Within RPBE, Ru$_{5}$PtGa$_{6}$ (Immm) (remark: on (100)) is found to have an areal double-layer capacitance C$_{dl}$ from DFT-RPBE of 16.7 μF/cm² and a potential of zero charge (RPBE) of -0.15 V.
Within RPBE, Fe$_{3}$Co$_{4}$Ge$_{2}$ (P$\bar{3}$m1) (remark: on (01−13)) is found to have an areal double-layer capacitance C$_{dl}$ from DFT-RPBE of 18.8 μF/cm² and a potential of zero charge (RPBE) of -0.18 V.
Rb3Pt4Tl4 (I-43m) was studied in RPBE (remark: on (110)), where its areal double-layer capacitance C$_{dl}$ from DFT-RPBE equals 22.0 μF/cm² and its potential of zero charge (RPBE) equals -2.76 V.
Within RPBE, KPbBi (Imm2) (remark: on (001)) is found to have an areal double-layer capacitance C$_{dl}$ from DFT-RPBE of 11.1 μF/cm² and a potential of zero charge (RPBE) of -2.15 V.
Within RPBE, CuSiAsTe (R3m) (remark: on (11−20)) is found to have an areal double-layer capacitance C$_{dl}$ from DFT-RPBE of 15.2 μF/cm² and a potential of zero charge (RPBE) of -0.07 V.
Pd$_{4}$B (C2/c) was studied in RPBE (remark: on (100)), where its areal double-layer capacitance C$_{dl}$ from DFT-RPBE equals 16.7 μF/cm² and its potential of zero charge (RPBE) equals 0.02 V.
Within RPBE, CdSn$_{2}$As$_{2}$ (R$\bar{3}$m) (remark: on (0001)) is found to have an areal double-layer capacitance C$_{dl}$ from DFT-RPBE of 16.9 μF/cm² and a potential of zero charge (RPBE) of -0.60 V.
Within RPBE, LiNi$_{4}$Cu$_{7}$ (P$\bar{1}$) (remark: on (−121)) is found to have an areal double-layer capacitance C$_{dl}$ from DFT-RPBE of 17.2 μF/cm² and a potential of zero charge (RPBE) of -0.49 V.
Within RPBE, Ru5Rh7 (Cmmm) (remark: on (201)) is found to have an areal double-layer capacitance C$_{dl}$ from DFT-RPBE of 17.0 μF/cm² and a potential of zero charge (RPBE) of 0.15 V.
BiPtSe (P213) was studied in RPBE (remark: on (100)), where its areal double-layer capacitance C$_{dl}$ from DFT-RPBE equals 15.0 μF/cm² and its potential of zero charge (RPBE) equals -0.41 V.
Within RPBE, ZnPbBiAs (R3m) (remark: on (11−20)) is found to have an areal double-layer capacitance C$_{dl}$ from DFT-RPBE of 15.5 μF/cm² and a potential of zero charge (RPBE) of -0.72 V.
CoNi$_{3}$Ge$_{8}$ (Pm$\bar{3}$m) was studied in RPBE (remark: on (111)), where its areal double-layer capacitance C$_{dl}$ from DFT-RPBE equals 14.7 μF/cm² and its potential of zero charge (RPBE) equals -0.36 V.
Within RPBE, padmaite (BiPdSe) (remark: on (100)) is found to have an areal double-layer capacitance C$_{dl}$ from DFT-RPBE of 15.4 μF/cm² and a potential of zero charge (RPBE) of -0.37 V.
AgSn$_{3}$Se$_{4}$ (Cmmm) was studied in RPBE (remark: on (010)), where its areal double-layer capacitance C$_{dl}$ from DFT-RPBE equals 14.2 μF/cm² and its potential of zero charge (RPBE) equals -0.23 V.
Pd$_{3}$S$_{2}$ (R32) was studied in RPBE (remark: on (10−14)), where its areal double-layer capacitance C$_{dl}$ from DFT-RPBE equals 13.2 μF/cm² and its potential of zero charge (RPBE) equals 0.42 V.
Within RPBE, Ni20Ga3B6 (Fm-3m) (remark: on (111)) is found to have an areal double-layer capacitance C$_{dl}$ from DFT-RPBE of 16.7 μF/cm² and a potential of zero charge (RPBE) of -0.01 V.
Within RPBE, Mn$_{2}$Co$_{3}$Al (Cmmm) (remark: on (010)) is found to have an areal double-layer capacitance C$_{dl}$ from DFT-RPBE of 20.1 μF/cm² and a potential of zero charge (RPBE) of -0.29 V.
Within RPBE, vasilite (Pd$_{16}$S$_{7}$) (remark: on (111)) is found to have an areal double-layer capacitance C$_{dl}$ from DFT-RPBE of 14.8 μF/cm² and a potential of zero charge (RPBE) of 0.24 V.
Within RPBE, BiPd2Te2 (P63/mmc) (remark: on (0001)) is found to have an areal double-layer capacitance C$_{dl}$ from DFT-RPBE of 14.0 μF/cm² and a potential of zero charge (RPBE) of 0.01 V.
Within RPBE, CdSnBiAs (R3m) (remark: on (01−12)) is found to have an areal double-layer capacitance C$_{dl}$ from DFT-RPBE of 15.6 μF/cm² and a potential of zero charge (RPBE) of -0.67 V.
LiSn$_{3}$Se$_{4}$ (I4/mmm) was studied in RPBE (remark: on (100)), where its areal double-layer capacitance C$_{dl}$ from DFT-RPBE equals 12.8 μF/cm² and its potential of zero charge (RPBE) equals -0.33 V.
Within RPBE, Ni$_{3}$IrSi$_{4}$ (P2$_{1}$/m) (remark: on (012)) is found to have an areal double-layer capacitance C$_{dl}$ from DFT-RPBE of 15.7 μF/cm² and a potential of zero charge (RPBE) of -0.06 V.
Within RPBE, Zn2InSb5 (Cm) (remark: on (11−1)) is found to have an areal double-layer capacitance C$_{dl}$ from DFT-RPBE of 16.2 μF/cm² and a potential of zero charge (RPBE) of -0.65 V.
Pt$_{3}$Bi$_{4}$Te$_{2}$ (P31m) was studied in RPBE (remark: on (0001)), where its areal double-layer capacitance C$_{dl}$ from DFT-RPBE equals 18.3 μF/cm² and its potential of zero charge (RPBE) equals -0.78 V.